DFT results

Sc$_4$YN$_5$ (space group No. 87) by r²SCAN -> length of lattice vector a 7.258 Å, lattice constant c 4.609 Å, D$_{calc}$ 4.634 g/cm^3, mean nearest-neighbour (NN) spacing 2.230 Å, closest atom–atom distance 2.211 Å
FeSi2 (space group Cmce), Na substituting for Fe (site 2 of 2), 1 in 16 by r²SCAN -> length of lattice vector a 10.02 Å, lattice parameter b 7.730 Å, lattice constant c 7.783 Å, average bond length at the dopant site (8 nearest neighbors) 2.623 Å, lattice volume change on a per-atom basis 2.740 %